Computed values

rhombohedral HfSrF6 [R-3m] by PBEsol => energy of formation -3.79 eV/atom
tetragonal Al2CuAgTe4 [I-42m] by PBEsol => bulk modulus 54 GPa